a 5-atom Mg cluster on monolayer 1T-PtSe2, lowest form found, unreacted with the surface
functional: r2SCAN+rVV10
remark: this method missed its lab check; rests on an intact structure that is metastable against reacting with the surface; the flat form isn't level
island binding energy per atom with respect to well-separated adatoms (> 0 if bound): 0.25 eV
energy required to detach a single atom from the cluster onto the bare surface as an isolated adatom: 0.36 eV
E$_{form}$ per atom (vs. bulk metal): 0.58 eV
binding energy per atom relative to free atoms (positive = bound): 1.24 eV
fragmentation energy into adsorbed clusters of 3 and 2 atoms: 0.95 eV